Computed values

[hybrid DFT (HSE06)] W2B3 (100) (Imm2), 7.6 Å film: calculated E_gap = 0.00 eV
[HISS] La2OSe2 (Cmc21), (110) surface, 12.0 Å film: calculated E_gap = 2.57 eV
[hybrid DFT (HSE06)] Ti3MoCu2 (P4/mmm): calculated E_gap = 0.00 eV
[DFT (PBEsol)] Nb4Pt (100) (C2/m), 19.9 Å film: calculated E_gap = 0.00 eV
[HSEsol] MgCu2Se2 (11-20) (R-3m), 3.9 Å film: calculated E_gap = 2.35 eV
[TPSSh] SrAgSBr (P4/nmm): calculated E_gap = 1.73 eV
[WC] InGaS2 (010) (C2/c), 11.9 Å film: calculated E_gap = 0.48 eV
[DFT (r2SCAN)] LaPd2Ga (10-10) (P63/mmc), 11.4 Å film: calculated E_gap = 0.00 eV